At the r²SCAN+rVV10 level, C_int inside the layer in free-standing InSe monolayer shows a stable charge state at midgap Fermi level of 0.00 e.